DFT results

GGA-PBE predicts that Mg₂BeF₆ [No. 4] has a density of 2.83 g/cm³, an energy above competing phases of 49 meV/atom and a cohesive energy of 4.90 eV/atom.
GGA-PBE predicts that Ga₂Zr₅N₃ [No. 166] has a density of 6.87 g/cm³, an energy above competing phases of 24 meV/atom, a cohesive energy of 6.48 eV/atom and a states at Fermi level of 0.36 per eV per atom.
r2SCAN meta-GGA predicts that Ca3AlN3 [C2/m] has a density of 3.11 g/cm³, an energy above competing phases of 34 meV/atom and a cohesive energy of 4.63 eV/atom. In the lab, Ca3AlN3 (monoclinic, P21/c) shows a density of 2.993 g/cm³ (single crystal, calculated from X-ray cell).
r2SCAN meta-GGA predicts that Mn5O6 [C2/m] has a density of 5.18 g/cm³, an energy above competing phases of 91 meV/atom, a cohesive energy of 4.94 eV/atom and a states at Fermi level of 0.21 per eV per atom.